Simulation summary

TiCu3 in Pmmn | r²SCAN | ΔEf -0.10 eV/atom
La11V4O26 in P-1 | r2SCAN+U | ΔEf -3.46 eV/atom
Ni₀.₈₇₅Ge₀.₁₂₅O in #225, random solid solution | r2SCAN+U | ΔEf -1.12 eV/atom
Sn₄As₃ in #166 | r2SCAN+rVV10 | ΔEf -0.09 eV/atom
Ba₂O in #129 | r2SCAN+rVV10 | ΔEf -1.83 eV/atom
Pd₀.₅Pt₀.₅Si in #62, random solid solution | r²SCAN | ΔEf -0.61 eV/atom
orthoferrite YFeO₃ | r2SCAN+U | ΔEf -2.87 eV/atom
Ti₅Ge₂.₂₅Ga₀.₇₅ in #193, random solid solution | r²SCAN | ΔEf -0.69 eV/atom
δ-GaSe in #186 | r2SCAN+rVV10 | ΔEf -0.68 eV/atom; vs experiment: GaSe (phase not stated): formation enthalpy -161.2 kJ/mol, or -0.8354 eV/atom
Sr2.25Ca0.75SiO in Pnma, random alloy | r2SCAN+rVV10 | ΔEf -1.55 eV/atom
Zr₀.₇₅Sc₀.₂₅B₁₂ in #225, random solid solution | r²SCAN | ΔEf -0.23 eV/atom
CaV₀.₂₅Zr₀.₇₅O₃ in #62, random solid solution | r2SCAN+U | ΔEf -3.48 eV/atom
CdSn₀.₅Ge₀.₅As₂ in #122, random solid solution | r2SCAN+rVV10 | ΔEf -0.15 eV/atom
LaScSb in #139 | r2SCAN+rVV10 | ΔEf -1.05 eV/atom
Pd2Si0.238As0.762 in P-62m, random alloy | r²SCAN | ΔEf -0.44 eV/atom
Mn₂TiO₆ in #12 | r2SCAN+U+rVV10 | ΔEf -2.21 eV/atom